CsCl-type CdLu (211) by DFT (r2SCAN) → surface formation energy 1.25 J/m^2
AlSiSe (R-3m), (0001) surface by DFT (r2SCAN) → surface formation energy 0.03 J/m^2